formula & symmetry & method & refractive index at 589 nm at 13° to the c axis & index of refraction at 589 nm along a principal axis tilted 27° from a & principal refractive index at 589 nm (42° from b) \\
\hline
C$_{30}$H$_{24}$Mo$_{4}$N$_{6}$Ni$_{2}$O$_{14}$ & P$\bar{1}$ & r2SCAN+rVV10 shifted to the HSE06 gap & 1.80 & 2.02 & 2.09 \\